First-principles data

[r²SCAN+rVV10] Ba4NBr3 [Pmn2_1]: average volume per atom = 39.1 Å^3/atom
[r2SCAN meta-GGA] PdRh3La4 [Pmm2]: lightness in the CIE L*a*b* color space = 80, a* = -2, yellowness (b*) = 2, chroma C* = 3